Computed values

formula; symmetry; system; method; remark; formation energy [eV]
W2SSe3; P3m1; neutral Se vacancy (site 3 of 3), 24-atom cell, chemical potentials of the pure elements; MACE-MPA-0 (machine-learned potential); doubtful: it includes the strain energy of another functional's geometry; 2.11
WSSe; P-6m2; neutral W on the S site, 24-atom cell, chemical potentials of the pure elements; PET-OMat-S (machine-learned potential); doubtful: it includes the strain energy of another functional's geometry; 5.77
Ga5P3As2; Cm; neutral As vacancy (site 1 of 2), 30-atom cell, chemical potentials of the pure elements; rSCAN; doubtful: it includes the strain energy of another functional's geometry; 3.33
SnGeSb2Te5; Cm; neutral Sn vacancy, 36-atom cell, chemical potentials of the pure elements; GGA-PBE; -; 1.29